Bi2Th in P4/nmm (P = 4 GPa) was studied in BLYP, where its average DOS within approximately ±0.2 eV of the Fermi level equals 0.404 states/eV per atom.
Within DFT (PBE), AlTiBi2O6 in P4/mmm is found to have an average DOS within approximately ±0.2 eV of the Fermi level of 0.290 states/eV per atom.
Within DFT (PBEsol), Ni3PdGe2Si2 in Pm (P = 5 GPa) is found to have an average DOS within approximately ±0.2 eV of the Fermi level of 0.270 states/eV per atom.
ReMoTe4 in P-6m2 was studied in DFT-LDA, where its average DOS within approximately ±0.2 eV of the Fermi level equals 0.678 states/eV per atom, its largest local spin magnetic moment μ_spin equals 0.001 μ_B and its spin polarization near the Fermi level equals 14.42 %.
Within DFT (PBEsol), SnCu2Ag in Amm2 ((100)-plane biaxial strain: -1%) is found to have an average DOS within approximately ±0.2 eV of the Fermi level of 0.261 states/eV per atom, a ΔE vs. the undeformed cell of 1.533 meV per atom and an average in-plane stress (tensile positive) of -1.392 GPa.
Within DFT (PBE), CsCl-type InRh in Pm-3m is found to have an average DOS within approximately ±0.2 eV of the Fermi level of 0.561 states/eV per atom and a mean Fermi velocity ⟨vF⟩ of 4.074 10⁵ m/s.
Within DFT (PBE), HfTi2PbS6 in P4/mmm is found to have an average DOS within approximately ±0.2 eV of the Fermi level of 0.577 states/eV per atom.
Within DFT (PBEsol), NiPtCoFe in Pmmm is found to have an average DOS within approximately ±0.2 eV of the Fermi level of 0.717 states/eV per atom, a spin polarization near the Fermi level of -42.46 % and a largest local spin magnetic moment μ_spin of 2.830 μ_B.
Within WC, ZrHf3 in Pmm2 ((010)-plane biaxial strain: +1.2%) is found to have an average DOS within approximately ±0.2 eV of the Fermi level of 0.820 states/eV per atom and a mean Fermi velocity ⟨vF⟩ of 3.346 10⁵ m/s.
Co2NBr in P-4m2 was studied in DFT (PBEsol) (remark: doubtful), where its average DOS within approximately ±0.2 eV of the Fermi level equals 0.851 states/eV per atom.
FeAu2ScO4 in P-3m1 was studied in DFT (PBE) (remark: not the ground state), where its average DOS within approximately ±0.2 eV of the Fermi level equals 0.412 states/eV per atom, its spin polarization near the Fermi level equals -12.04 % and its largest local spin magnetic moment μ_spin equals 3.965 μ_B.
Mo2Ir in Fm-3m (at 3 GPa) was studied in revPBE, where its average DOS within approximately ±0.2 eV of the Fermi level equals 0.944 states/eV per atom and its mean Fermi velocity ⟨vF⟩ equals 3.864 10⁵ m/s.